Q: What does r²SCAN give for the antipolar Pbca phase of HfO₂ with 12.5% cation-site Ta and 6.25% anion-site N substitution (unstressed, disorder represented by a single Hf₂₈Ta₄O₆₀N₄ quasirandom cell) (remark: not checked against measurements)?
A: The smallest of the three pseudocubic lattice parameters is 4.989 Å, the b_pc (a_pc ≤ b_pc ≤ c_pc) is 5.056 Å and the maximum pseudocubic lattice parameter is 5.215 Å.

Q: What does CCSD(T)//ωB97X-D3(BJ) give for electron-impact cracking of BrCN gas to CBr⁺ + N + 2e⁻ (parent molecule: cyanogen bromide)?
A: The minimum energy thermochemically required for the reaction at 0 K is 16.57 eV.

Q: What does rev-vdW-DF2 give for subsurface C_i in TaSi₂(101̄2) (Si termination) (1.0 carbon atoms per nm², in the most stable of the sites lying 2.15 to 4.3 Å under the surface) (remark: this method missed its lab check on pure metals)?
A: The carbon absorption energy from CH₄ gas with release of 2 H₂ to the gas phase (positive = endothermic) is 4.06 eV and the energy relative to the adsorbed state C* is 2.18 eV.

Q: What does DFT-LDA give for polar orthorhombic (Pca21) HfO2 with Sc on 6.25% of the cation sites and compensating vacancies on 1.56% of the O sites ((111) film at +3% biaxial strain, one quasi-random Hf30Sc2O63 cell, single domain, axis 1 the long one and 3 along the polarization as counted from fluorite) (remark: not checked against measurements)?
A: The stiffness coefficient C44 is 75 GPa, the stiffness coefficient C55 is 53 GPa and the stiffness coefficient C66 is 95 GPa.

Task: estimate the DFT-LDA result for polar orthorhombic HfO₂ (space group 29) with cation-site La at 6.25% and compensating O vacancies on 1.56% of the O sublattice (Hf₃₀La₂O₆₃ SQS (one configuration), (111) film, in-plane strain 0% biaxial, single domain, long axis labelled 1, polarization axis labelled 3 with its sense taken from the fluorite parent) (remark: not checked against measurements).
Answer: e33 -1.49 C/m², e31 -1.26 C/m², e32 -1.39 C/m², e15 -0.18 C/m² and e24 0.66 C/m²

Q: What does r2SCAN with HSE06 band edges + a hydrogenic model with r2SCAN's band mass give for H on the N site (HN) in anosovite-type Ta₃N₅ (occupying 8f with 3 Ta neighbours at an average 2.01 Å)?
A: The charge-state transition level (+1/+2) referenced to the VBM is 2.26 eV, the charge-state transition level (+1/+2) under the CBM is 0.01 eV, the charge-state transition level (0/+1) referenced to the VBM is 2.27 eV and the charge-state transition level (0/+1) under the CBM is 0.00 eV.

Task: estimate the ωB97M-V/C-PCM//B3LYP-D4 result for the wet-etch reaction in which aqueous F⁻ breaks the Si-Si bond of silicon modeled as a SiH(SiH₃)₂-SiH₃ cluster (3 extra explicit H2O, [etchant] = 1 M, direct, adduct-free alternative to the lowest pathway found) (remark: this method missed its lab check).
Answer: Gibbs free energy barrier at 25 °C (largest rise from the reactants or any preceding minimum) 115.5 kJ mol⁻¹

Q: What does PBEsol on rescaled r2SCAN geometries (VASP) give for interstitial Cu at the (111) extrinsic stacking fault in Si (space group Fd3̄m, No. 227) (q = +1, with respect to the lowest-energy site in the bulk) (remark: not checked against measurements; the reference site may not be converged)?
A: The site energy at 0.4 Å from the fault center with 4 Si neighbors is -0.051 eV.

Task: estimate the r2SCAN-D4//ωB97X-D3(BJ) result for electron-impact cracking of Fe(NO)₂ gas to Fe(NO)⁺ + NO + 2e⁻ (remark: not checked against measurements).
Answer: minimum energy thermochemically required for the reaction at 0 K 9.99 eV

Task: estimate the r²SCAN result for Sb on Ru's site in hcp Ru (space group P63/mmc) (remark: the same calculation in PBEsol missed its lab check).
Answer: lowest principal elastic dipole moment (positive sign: defect expands the lattice) 10.8 eV, P_2, elastic dipole tensor eigenvalue with P_1 ≤ P_2 ≤ P_3 (positive for expansion) 10.8 eV and maximum eigenvalue of the elastic dipole tensor P_ij (positive = expansive) 16.0 eV

Task: estimate the r2SCAN+rVV10 result for an inhibitor layer of 1,3-dimethylimidazol-2-ylidene (bound by IMe → C5H7N2* + ½ H2) on clean TiN (100) facet (A = 1.78 nm², θ = 0.6 molecules nm⁻²).
Answer: work function Φ 2.46 eV

Task: estimate the HSE06 on r2SCAN+rVV10 geometries result for polar orthorhombic (Pca21) Hf0.5Zr0.5O2 with Ca on 3.12% of the cation sites and compensating vacancies on 1.56% of the O sites ((001) film at -3% biaxial strain, one quasi-random Zr16Hf15CaO63 cell) (remark: not checked against measurements).
Answer: calculated band gap (counting any defect levels) 5.2 eV

Q: What does r2SCAN+rVV10 give for a vacancy of B in free-standing monolayer h-BN (remark: the conduction band edge is a weakly bound state; such values missed their lab check)?
A: The charge-state transition level (-1/0) under the CBM is 3.48 eV and the charge-state transition level (-2/-1) under the CBM is -0.36 eV.

Task: estimate the B2GP-PLYP-D3(BJ)//ωB97X-D3(BJ) result for the gas-phase ion-pair formation e⁻ + Zr(MeCp)2Me(OMe) → Zr(MeCp)Me(OMe)⁺ + MeCp⁻ + e⁻ (remark: not checked against measurements).
Answer: minimum energy thermochemically required for the reaction at 0 K 8.18 eV

Q: What does r2SCAN+rVV10//rev-vdW-DF2 give for *NH₃ → *NH₂ + *H on the Al/Sc-terminated Al₃Sc(111) facet (remark: not checked against measurements)?
A: The energy change of the surface reaction, each species adsorbed on its own is -0.50 eV.

Q: What does LDA on r2SCAN geometries give for the I1 stacking fault on (0001) in GaN (space group P63mc) (remark: not checked against measurements)?
A: The fault energy per unit area is 18.8 mJ/m².